First-principles data

A neutral Se vacancy (site 3 of 6) in monoclinic S2 Se6 Ta1 W3 (Pm) (24-atom supercell, referenced to the pure elements) was studied in OFR2 (remark: doubtful: it includes the strain energy of another functional's geometry), where its defect formation energy equals 2.60 eV. The (001) surface of orthorhombic Ta₆Mo₅Co intermetallic (Immm) (slab thickness = 6.7 Å) was studied in WC, where its magnetization M equals 0.09 Bohr magnetons per atom. Within TM, Pt at the Si position in hexagonal pentatitanium trisilicide (Ti₅Si₃) (P6₃/mcm) (1 out of 12) (remark: doubtful: it includes the strain energy of another functional's geometry) is found to have a ΔE_sub of 0.99 eV. monoclinic V₅Au intermetallic (P2/m) was studied in HISS+SOC, where its calculated VBM–CBM gap equals 0.00 eV. Within MACE-MPA-0 (machine-learned potential), Sb at the Ta position (site 2 of 2) in trigonal Ta₂WMoSe₈ (tantalum tungsten molybdenum selenide) (P3m1) (1 out of 6) (remark: doubtful: it includes the strain energy of another functional's geometry) is found to have a ΔE_sub of 3.46 eV. The (110) surface of tetragonal Ta₂Ni₃ intermetallic (P4/nmm) (slab thickness = 8.9 Å) was studied in r²SCAN+rVV10, where its D(E) averaged from about 0.2 eV below to about 0.2 eV above E_F equals 0.573 states/eV per atom. Within TASK, orthorhombic PbSnS₂ (lead tin sulfide) (Pmmn) is found to have a calculated minimum direct band gap of 0.420 eV. The (101) surface of tetragonal Sc₅Ru₄Ga intermetallic (P4/mmm) (slab thickness = 9.4 Å) was studied in DFT (PBEsol), where its D(E) averaged from about 0.2 eV below to about 0.2 eV above E_F equals 0.812 states/eV per atom. The (010) surface of FeNb2O6 (C2/m) (7.5 Å film) was studied in DFT (r2SCAN), where its ionization potential equals 3.90 eV. Within DFT (PBEsol), Si at the Sb position (next to 4 In) in orthorhombic As4 Ga3 In3 Sb2 (Pmm2) (1 out of 4) is found to have a ΔE_sub of 0.71 eV. AuCd-type NbPt (100) (slab thickness = 6.9 Å) was studied in GAM (remark: doubtful: it includes the strain energy of another functional's geometry), where its γ_surf equals 2.29 J/m^2. The (101̄0) surface of hexagonal Hf₂CrB₆ (hafnium chromium boride) (P6/mmm) (slab thickness = 13.8 Å) was studied in DFT (r2SCAN) (remark: doubtful), where its WF equals 4.38 eV.